Task: estimate the HSE06 on r2SCAN geometries result for an O atom (bonded to 2 Ga and 1 Zn; 2.92 Å from the defect) at an O vacancy (charge +2; the missing O was bonded to 2 Ga and 1 Zn; nearest metals Ga at 2.0 Å, Ga at 2.4 Å, Zn at 2.7 Å, Ga at 3.5 Å and Ga at 3.7 Å) in gallium zinc oxide (amorphous, 1 Ga per 1 Zn) (remark: such values missed their lab check; a learned potential made the glass).
Answer: ¹⁷O NMR quadrupolar coupling parameter C_Q 5.00 MHz

Task: estimate the LAK on r2SCAN geometries result for an O atom (bonded to 1 Ga and 3 Zn at 1.90 to 2.10 Å) in amorphous 1:1:4 indium-gallium-zinc oxide (defect-free, quenched sample 6) (remark: such values missed their lab check; a learned potential made the glass).
Answer: ¹⁷O NMR quadrupolar coupling parameter C_Q -1.94 MHz

Task: estimate the r2SCAN meta-GGA result for an O atom (bonded to 1 In and 3 Zn; 3.88 Å from the defect) at an O vacancy (charge +2; the missing O was bonded to 3 In and 1 Zn; nearest metals In at 2.2 Å, Zn at 2.2 Å, In at 2.5 Å, In at 2.5 Å and Zn at 3.2 Å) in amorphous In-Zn oxide (In:Zn = 1:2) (remark: such values missed their lab check; a learned potential made the glass; includes a lasting rearrangement of the glass).
Answer: ¹⁷O NMR quadrupolar coupling parameter C_Q -1.01 MHz and asymmetry parameter η of the electric field gradient tensor 0.39

Task: estimate the LAK on r2SCAN geometries result for an O atom (bonded to 3 Ga at 1.82 to 2.00 Å) in indium gallium oxide (amorphous, 1 In per 5 Ga) (defect-free, quenched sample 4) (remark: such values missed their lab check; a learned potential made the glass).
Answer: ¹⁷O NMR quadrupolar coupling parameter C_Q 4.47 MHz

Task: estimate the LAK on r2SCAN geometries result for an O atom (bonded to 1 In, 1 Ga and 1 Zn; 2.64 Å from the defect) at interstitial H (charge -1; as a hydroxyl; nearest metals Zn at 2.5 Å, In at 2.5 Å, Zn at 2.5 Å, In at 2.6 Å and Zn at 2.6 Å) in amorphous InGaZnO4 generated with a cooling rate of 3 K/ps (remark: such values missed their lab check; a learned potential made the glass; it may ionize in a larger cell; metals trap two of the electrons, and in HSE06 such forms are almost never as stable as charge +1; includes a lasting rearrangement of the glass).
Answer: ¹⁷O NMR quadrupolar coupling parameter C_Q 4.67 MHz

Task: estimate the HSE06 on r2SCAN geometries result for an O atom (bonded to 2 In and 1 Ga; 3.92 Å from the defect) at an O vacancy holding one H (charge -1; as H on metal; the missing O was bonded to 1 In, 1 Ga and 2 Zn; nearest metals Ga at 1.8 Å, Zn at 1.8 Å, In at 2.4 Å, Zn at 2.4 Å and Ga at 2.6 Å) in amorphous 3:2:1 indium-gallium-zinc oxide (remark: such values missed their lab check; a learned potential made the glass; it may ionize in a larger cell; metals trap two of the electrons, and in HSE06 such forms are almost never as stable as charge +1).
Answer: ¹⁷O NMR quadrupolar coupling parameter C_Q 3.72 MHz

Task: estimate the r2SCAN with semicore states result for an O atom (bonded to 2 Ga and 1 Zn at 1.84 to 2.04 Å) in gallium zinc oxide (amorphous, 2 Ga per 1 Zn) (defect-free, quenched sample 8) (remark: such values missed their lab check; a learned potential made the glass).
Answer: ¹⁷O NMR quadrupolar coupling parameter C_Q 5.24 MHz

Task: estimate the r2SCAN meta-GGA result for an O atom (bonded to 2 Ga and 1 Zn; 3.27 Å from the defect) at interstitial H (charge +1; as a hydroxyl; nearest metals Zn at 2.4 Å, Zn at 2.4 Å, Zn at 2.5 Å, Zn at 2.5 Å and Zn at 2.7 Å) in gallium zinc oxide (amorphous, 1 Ga per 5 Zn) (remark: such values missed their lab check; a learned potential made the glass).
Answer: ¹⁷O NMR quadrupolar coupling parameter C_Q 4.59 MHz and asymmetry parameter η of the electric field gradient tensor 0.73

Task: estimate the r2SCAN meta-GGA result for an O atom (bonded to 3 In and 1 Zn; 2.74 Å from the defect) at an O vacancy holding one H (charge -1; as H on metal; the missing O was bonded to 1 In, 1 Ga and 1 Zn; nearest metals Zn at 1.5 Å, In at 2.1 Å, Ga at 2.5 Å, Zn at 3.3 Å and Zn at 3.4 Å) in amorphous 5:1:3 indium-gallium-zinc oxide (remark: such values missed their lab check; a learned potential made the glass; it may ionize in a larger cell; metals trap two of the electrons, and in HSE06 such forms are almost never as stable as charge +1).
Answer: ¹⁷O NMR quadrupolar coupling parameter C_Q 2.02 MHz and asymmetry parameter η of the electric field gradient tensor 0.51

Task: estimate the HSE06 on r2SCAN geometries result for an O atom (bonded to 4 In; 3.70 Å from the defect) at an O vacancy (charge +2; the missing O was bonded to 2 In and 1 Zn; nearest metals In at 2.4 Å, Zn at 2.5 Å, In at 2.6 Å, In at 3.3 Å and In at 3.6 Å) in amorphous 10:1:1 indium-gallium-zinc oxide (remark: such values missed their lab check; a learned potential made the glass; the structure isn't a minimum in HSE06; includes a lasting rearrangement of the glass).
Answer: ¹⁷O NMR quadrupolar coupling parameter C_Q 3.12 MHz

Task: estimate the HSE06 on r2SCAN geometries result for an O atom (bonded to 2 In and 1 Ga; 2.94 Å from the defect) at an O vacancy holding one H (charge -1; as H on metal; the missing O was bonded to 2 In and 1 Ga; nearest metals Ga at 1.6 Å, In at 2.4 Å, In at 2.5 Å, Ga at 3.2 Å and Ga at 3.4 Å) in indium gallium oxide (amorphous, 1 In per 2 Ga) (remark: such values missed their lab check; a learned potential made the glass; metals trap two of the electrons, and in HSE06 such forms are almost never as stable as charge +1; includes a lasting rearrangement of the glass).
Answer: ¹⁷O NMR quadrupolar coupling parameter C_Q 5.37 MHz

Q: What does HSE06 on r2SCAN geometries give for an O atom (bonded to 2 In and 1 Ga; 2.55 Å from the defect) at an O vacancy (charge +2; the missing O was bonded to 2 In, 1 Ga and 1 Zn; nearest metals In at 2.3 Å, Zn at 2.3 Å, In at 2.9 Å, Ga at 2.9 Å and Ga at 3.4 Å) in amorphous 2:3:1 indium-gallium-zinc oxide (remark: such values missed their lab check; a learned potential made the glass)?
A: The ¹⁷O NMR quadrupolar coupling parameter C_Q is -3.22 MHz.

Q: What does LAK on r2SCAN geometries give for an O atom (bonded to 2 In and 1 Ga; to 3 In and 1 Ga without the defect; 3.08 Å from the defect) at an O vacancy holding one H (charge +1; as H on metal; the missing O was bonded to 1 In, 2 Ga and 1 Zn; nearest metals Ga at 1.8 Å, Zn at 1.8 Å, In at 2.2 Å, Ga at 2.9 Å and In at 3.7 Å) in amorphous In-Ga-Zn oxide (In:Ga:Zn = 2:1:1) (remark: such values missed their lab check; a learned potential made the glass)?
A: The ¹⁷O NMR quadrupolar coupling parameter C_Q is 5.21 MHz.

Task: estimate the r2SCAN meta-GGA result for an O atom (bonded to 1 In, 2 Ga and 1 Zn; 2.83 Å from the defect) at an O vacancy holding two H (charge 0; as two H on metals; the missing O was bonded to 2 Ga and 1 Zn; nearest metals Ga at 1.8 Å, Ga at 1.9 Å, Zn at 2.5 Å, Ga at 2.6 Å and Zn at 3.2 Å) in amorphous In-Ga-Zn oxide (In:Ga:Zn = 1:3:6) (remark: such values missed their lab check; a learned potential made the glass; the sign means little, as η is near 1).
Answer: ¹⁷O NMR quadrupolar coupling parameter C_Q -4.19 MHz and asymmetry parameter η of the electric field gradient tensor 0.95

Q: What does r2SCAN with semicore states give for an O atom (bonded to 2 In and 1 Ga at 1.92 to 2.17 Å) in amorphous 3:1:1 indium-gallium-zinc oxide (defect-free, quenched sample 5) (remark: such values missed their lab check; a learned potential made the glass)?
A: The ¹⁷O NMR quadrupolar coupling parameter C_Q is 5.99 MHz.

Task: estimate the LAK on r2SCAN geometries result for an O atom (of a hydroxyl; neighbours In at 2.35 Å (which has 7 O), In at 2.43 Å (5 O), In at 2.46 Å (5 O); H at 0.969 Å; 0.97 Å from the defect) at interstitial H (charge -1; as a hydroxyl; nearest metals In at 2.6 Å, In at 2.7 Å, In at 2.8 Å, In at 2.8 Å and In at 2.9 Å) in non-crystalline In2O3 (remark: such values missed their lab check; a learned potential made the glass; metals trap two of the electrons, and in HSE06 such forms are almost never as stable as charge +1; includes a lasting rearrangement of the glass).
Answer: ¹⁷O NMR quadrupolar coupling parameter C_Q -7.19 MHz and asymmetry parameter η of the electric field gradient tensor 0.23

Q: What does r2SCAN meta-GGA give for an O atom (bonded to 1 In and 3 Zn; 2.50 Å from the defect) at interstitial H (charge -1; as H on metal; nearest metals Zn at 1.8 Å, Zn at 1.8 Å, Zn at 2.5 Å, Zn at 2.7 Å and In at 3.0 Å) in amorphous In-Ga-Zn oxide (In:Ga:Zn = 1:1:2) (remark: such values missed their lab check; a learned potential made the glass; usually not the lowest form at this charge)?
A: The ¹⁷O NMR quadrupolar coupling parameter C_Q is 3.76 MHz and the asymmetry parameter η of the electric field gradient tensor is 0.54.

Task: estimate the LAK on r2SCAN geometries result for an O atom (bonded to 2 In and 1 Ga at 1.81 to 2.22 Å) in amorphous 1:4:1 indium-gallium-zinc oxide (defect-free, quenched sample 3) (remark: such values missed their lab check; a learned potential made the glass).
Answer: ¹⁷O NMR quadrupolar coupling parameter C_Q 4.06 MHz

Q: What does HSE06 on r2SCAN geometries give for an O atom (bonded to 2 In, 1 Ga and 1 Zn; 2.71 Å from the defect) at interstitial H (charge +1; as a hydroxyl; nearest metals Zn at 2.4 Å, In at 2.5 Å, Zn at 2.7 Å, In at 2.8 Å and Ga at 2.8 Å) in amorphous In-Ga-Zn oxide (In:Ga:Zn = 3:1:2) (remark: such values missed their lab check; a learned potential made the glass)?
A: The ¹⁷O NMR quadrupolar coupling parameter C_Q is 3.36 MHz.

Task: estimate the HSE06 on r2SCAN geometries result for an O atom (bonded to 2 In and 1 Ga; 3.64 Å from the defect) at an O vacancy with one H 3.2 Å away (charge -1; as H on metal; the missing O was bonded to 3 In and 1 Ga; the metals nearest to the vacant site are Ga at 1.7 Å, In at 1.8 Å, In at 2.5 Å, Ga at 3.6 Å and Ga at 3.7 Å) in indium gallium oxide (amorphous, 1 In per 1 Ga) (remark: such values missed their lab check; a learned potential made the glass; metals trap two of the electrons, and in HSE06 such forms are almost never as stable as charge +1).
Answer: ¹⁷O NMR quadrupolar coupling parameter C_Q 5.40 MHz

Task: estimate the r2SCAN meta-GGA result for an O atom (bonded to 3 In and 1 Ga; 3.77 Å from the defect) at interstitial H (charge -1; as a hydroxyl; nearest metals Ga at 2.3 Å, Ga at 2.5 Å, Ga at 2.6 Å, Zn at 2.6 Å and In at 2.6 Å) in amorphous 2:1:2 indium-gallium-zinc oxide (remark: such values missed their lab check; a learned potential made the glass; metals trap two of the electrons, and in HSE06 such forms are almost never as stable as charge +1; includes a lasting rearrangement of the glass).
Answer: ¹⁷O NMR quadrupolar coupling parameter C_Q 2.59 MHz and asymmetry parameter η of the electric field gradient tensor 0.38

Q: What does LAK on r2SCAN geometries give for an O atom (bonded to 1 Ga and 3 Zn; 3.04 Å from the defect) at an O vacancy holding two H (charge 0; as two H on metals; the missing O was bonded to 2 Ga and 1 Zn; nearest metals Zn at 1.7 Å, Ga at 2.3 Å, Ga at 2.3 Å, Zn at 3.4 Å and Ga at 3.4 Å) in gallium zinc oxide (amorphous, 1 Ga per 2 Zn) (remark: such values missed their lab check; a learned potential made the glass)?
A: The ¹⁷O NMR quadrupolar coupling parameter C_Q is -2.83 MHz.

Task: estimate the r2SCAN with semicore states result for an O atom (bonded to 3 Ga at 1.88 to 1.95 Å) in gallium zinc oxide (amorphous, 5 Ga per 1 Zn) (defect-free, quenched sample 4) (remark: such values missed their lab check; a learned potential made the glass).
Answer: ¹⁷O NMR quadrupolar coupling parameter C_Q 6.23 MHz

Task: estimate the HSE06 on r2SCAN geometries result for an O atom (bonded to 3 In and 1 Zn; 2.88 Å from the defect) at interstitial H (charge +1; as a hydroxyl; nearest metals Zn at 2.5 Å, In at 2.6 Å, In at 2.6 Å, In at 3.3 Å and Zn at 3.4 Å) in amorphous 4:1:1 indium-gallium-zinc oxide (remark: such values missed their lab check; a learned potential made the glass).
Answer: ¹⁷O NMR quadrupolar coupling parameter C_Q -1.66 MHz